| crystal | symmetry | system | functional | remark | result |
|---|---|---|---|---|---|
| WRuO4 | Cmmm | P substituting for O (next to 2 Ru and 1 W), 25% P | r²SCAN | - | density of states within about 0.4 eV of the Fermi energy 0.381 states/eV per atom |
| rhombohedral NiCo3Si4 | R3 | Mn substituting for Ni, 1 in 4 | MACE-MPA-0 (machine-learned potential) | - | substitution energy 0.07 eV |
| WSeTe | - | ultrathin sheet | r²SCAN | doubtful | electron affinity 4.08 eV |
| monoclinic SnSi2GeO8 | Pm | - | PBE | - | ΔH_f -1.99 eV atom⁻¹ |
| orthorhombic NbTaN2 | Pmm2 | neutral Nb-on-Ta antisite (site 2 of 2), 24-atom cell, from the pure elements | r²SCAN | doubtful: it includes the strain energy of another functional's geometry | formation enthalpy -0.06 eV |
| tetragonal InYN2 | P4/nmm | - | rSCAN | - | calculated E_g^dir 1.239 eV |
| tetragonal AlGaCu2Se4 | I-4 | neutral Se vacancy, 32-atom cell, from the pure elements | PBEsol | - | formation enthalpy 2.81 eV |
| tetragonal Ru6NbTa | P4/mmm | Pd substituting for Ru (next to 8 Ru and 4 Ta), 1 in 24 | PBEsol | - | substitution energy -0.48 eV |
| CdZn3S4 | P3m1 | neutral Cd vacancy, 32-atom cell, from the pure elements | MACE-MPA-0 (machine-learned potential) | - | formation enthalpy 2.86 eV |
| trigonal SnZrSSe3 | P3m1 | Br substituting for S, 1 in 4 | rev-vdW-DF2 | doubtful: it includes the strain energy of another functional's geometry | substitution energy 0.05 eV |
| Hf3CN2 | I4/mmm | (110) surface, 9.2 Å film | PBE | - | density of states within about 0.2 eV of the Fermi energy 0.200 states/eV per atom |
| monoclinic BiSb3Se3Te3 | Cm | Br substituting for Se (next to 6 Sb), 1 in 9 | HSEsol | - | calculated gap between the highest occupied and lowest unoccupied levels 0.000 eV |
| tetragonal CdZnO2 | P-4m2 | - | vdW-DF | doubtful: the cell and its end members may not have kept one structure | E_mix (ref. ZnO and CdO, both F-43m) 27.11 meV/atom |
| pyrite-type ZnSe2 | Pa-3 | neutral Se vacancy, 24-atom cell, Zn-rich | vdW-DF | - | formation enthalpy 0.25 eV |
| ScCu2InO4 | P-3m1 | - | LDA | - | a 3.222 angstrom; unit-cell edge length c 11.34 angstrom; ρ_calc 5.715 g/cm^3; mean distance to the closest neighbouring atom 1.880 angstrom; smallest interatomic separation 1.791 angstrom |
| rhombohedral ZnHg4S5 | R3m | - | LDA | - | calculated energy band gap 0.00 eV |